{"compound": "Ti4SiC2", "space_group": "P63/mmc", "method": "DFT (r2SCAN)", "net magnetic moment [μB per atom]": 0.00}
{"compound": "Mg3AlN", "space_group": "Pm-3m", "method": "DFT (r2SCAN)", "bulk modulus [GPa]": 79}
{"compound": "BaCu3O4", "space_group": "Cmmm", "method": "DFT (r2SCAN)", "shear modulus [GPa]": 41, "Young's modulus [GPa]": 106}
{"compound": "Ruddlesden-Popper Sr3Fe2O6", "system": "(101)-oriented surface", "method": "DFT (r2SCAN)", "surface energy [J/m²]": 0.91}
{"compound": "RbSrBO3", "space_group": "P6_3/mmc", "method": "diffusion Monte Carlo on cohesion (with LDA's fixed nodes)", "cohesive energy by diffusion Monte Carlo [eV per atom]": 5.488}
{"compound": "FeCo6", "space_group": "C2/m", "system": "(40-1)-oriented surface", "method": "DFT (r2SCAN)", "surface energy [J/m²]": 2.50}
{"compound": "SrMnSeO6", "space_group": "P312", "method": "r2SCAN+U", "bulk modulus [GPa]": 118}
{"compound": "Rb3Mg2H7", "space_group": "I4/mmm", "method": "hybrid DFT (HSE06)", "computed least direct gap [eV]": 4.69}
{"compound": "Zr2MnFe3", "space_group": "P6_3/mmc", "method": "DFT (r2SCAN)", "net magnetic moment [μB per atom]": 1.22}
{"compound": "Mo2Ni3Ge", "space_group": "P6_3/mmc", "method": "DFT-PBEsol", "volume [Å³ per atom]": 12.2}
{"compound": "Mn2FeTaO6", "space_group": "R3", "method": "r2SCAN+U", "density [g/cm³]": 6.49, "energy above competing phases [meV/atom]": 7}
{"compound": "ZnC5PO3NH6Cl2", "space_group": "P2_1/c", "method": "r2SCAN+D4", "density [g/cm³]": 1.98, "energy above competing phases [meV/atom]": 173}